Computed values

Compound	Case	Functional	Remark	Result
H loss from adsorbed SiH3Cl to give SiH2Cl* and H* on the Ni/Si termination of NiSi(111) in the presence of preadsorbed Si (2.6 atoms nm⁻²)	simulation cell of 1.16 nm² in the surface plane	rev-vdW-DF2	not checked against measurements	reaction energy (each species adsorbed separately) -0.72 eV
surface reaction OH(ads) → H(ads) + O(ads) on Al/Ni-terminated NiAl(110)	-	optB88-vdW//rev-vdW-DF2	not checked against measurements	reaction energy (each species adsorbed separately) -0.40 eV
amorphous InGaZnO4 surface bearing 6.9 OH per square nanometre	etch step *Zn + *OH + HBr(g) → *Zn-Br + H2O(g) (HBr turning OH into H2O, with its Br going to Zn), lateral cell area of 1.16 nm²	ωB97M-V//r2SCAN+rVV10	not checked against measurements; one patch of a glass that a learned potential made; the surface is metastable, as it has a lower form	reaction energy (from the separated reactants to the separated products) -0.99 eV; reaction energy (from the separated reactants to the adsorbed products, before desorption) -1.23 eV; desorption energy of the gaseous product 0.24 eV
reaction cyclo[C(CH(CH)(CH2))CCHC(CH3)(O)CCH]* → CH3C(O)CCHC(CCH)CH(CH)CH2* on Ru(10-15)	-	RPBE//rev-vdW-DF2	not checked against measurements	reaction energy (each species adsorbed separately) -0.72 eV